Calculated properties

1. tetragonal RuIr (110) surface (I4₁/amd), film thickness 8.1 Å: PBEsol electron work function 4.62 eV
2. LaVO4 (I41/a), (001) surface, 14.8 Å film: HISS computed direct band gap 5.350 eV